crystal; symmetry; theory; result; measured
trigonal Ge2O8SiZr; P3m1, No. 156; AM05; orientationally averaged effective hole mass (harmonic average) 2.078 m₀; -
tetragonal barium titanate; P4mm, No. 99; PBE+SOC; m_e* 0.56 m₀; electron mass = 6.5 m_e (n-type)